DFT results

Q: What does r²SCAN+D3(BJ) give for ZrSe3 (space group P21/m) (+0.8% uniaxial strain along [001])?
A: The strain energy is 0.170 meV atom⁻¹ and the axial stress under uniaxial loading (tensile positive) is 0.337 GPa.

Q: What does HSE06 hybrid DFT give for AuK₂Rb₂Br₂Cl (space group P2/m)?
A: The volume per atom is 39.2 Å^3/atom.

Task: estimate the GGA-PBEsol result for In2CN2O2 (space group P63/mmc) (remark: doubtful).
Answer: reciprocal of the direction-averaged inverse hole effective mass 1.317 mₑ

Task: estimate the OFR2 result for Sn₂MgSe₂Te (space group Fmm2).
Answer: formation energy from the elements -0.58 eV atom⁻¹